{"formula": "Tb3CuGeSe7", "sg": "#173", "xc": "r2SCAN", "hole mass (in the ab plane) [m_e]": 0.68, "hole mass (along c) [m_e]": 3.4}
{"formula": "Na3PbIn3Br8", "sg": "#166", "xc": "r2SCAN+rVV10", "hole mass (in the ab plane) [m_e]": 3.5, "hole mass (along c) [m_e]": 0.42}